crystal, symmetry, functional, remark, "energy of mixing ΔE_mix (reference states: SiO2 and TiO2, both in space group P63/mmc) [meV atom⁻¹]"
TiSi3O8, P3m1, vdW-DF-C09, doubtful: it includes the strain energy of another functional's geometry, 9.193